DFT results

We ran r2SCAN, against HSE06's band edges on Ru_i in rhombohedral Sc3RhO6 (R-3, No. 148) and found that its depth of the deepest CTL from the closest band edge is 1.79 eV.

We ran r2SCAN, against HSE06's band edges on Be_i in monoclinic Sr3W2O9 (C2/c, No. 15) and found that its depth of the deepest CTL from the closest band edge is 0.85 eV.